Simulation summary

| Compound | Space group | Case | Theory | Remark | log10 of the vacancy concentration per host atom required to trap 50% of the He at 100 °C | log10 of the vacancy concentration per host atom required to trap 50% of the He at 400 °C | log10 of the vacancy concentration per host atom required to trap 50% of the He at 800 °C |
|---|---|---|---|---|---|---|---|
| Ru2Al3 | I4/mmm | He trapped at a vacancy of Ru | RPBE on rescaled r²SCAN geometries | not checked against measurements | -37.6 | -21.1 | -13.3 |
| Ti | P63/mmc | He trapped at a vacancy | RPBE on rescaled r²SCAN geometries | not checked against measurements | -19.6 | -11.5 | -7.6 |